When Al4AsSb3 (space group #215) is calculated with PBE (remark: without LO-TO splitting), the ω_max(Γ) is 344 cm^-1.